[RPBE] hcp Ru (10-12)[1-210] symmetric tilt grain boundary containing Ag, one solute per 0.69 nm² of boundary area (remark: the same calculation in r2SCAN missed its lab check): ΔE_seg for the most stable segregation site, bulk Ru substitutional reference (negative = attractive) = -0.62 eV